Crystal & Method & Remark & Result \\
\hline
gas-phase reaction GaCl3(NMe3) → GaCl3 + NMe3 & CCSD(T)//PBE0-D3(BJ) & - & BDE_298 167.6 kJ mol⁻¹ \\
the gas-phase reaction Si(NMe2)3(StBu) → Si(NMe2)3 + StBu & ωB97M(2)//PBE0-D3(BJ) & not checked against measurements & BDE_298 382.8 kJ mol⁻¹ \\
gas-phase reaction PtF2 → PtF + F & ωB97M-V//PBE0-D3(BJ) & not checked against measurements; spin-orbit coupling is treated only roughly & BDE_298 413.6 kJ mol⁻¹; reaction Gibbs energy, Δ_rG, at T = 298 K and p = 1 bar 371 kJ mol⁻¹; reaction Gibbs energy, Δ_rG, at T = 500 K and p = 1 bar 343 kJ mol⁻¹; reaction Gibbs energy, Δ_rG, at T = 700 K and p = 1 bar 315 kJ mol⁻¹ \\
the gas-phase reaction InCl2(NiPr2) → InCl2 + NiPr2 & r²SCAN-D4//PBE0-D3(BJ) & not checked against measurements & BDE_298 207.0 kJ mol⁻¹ \\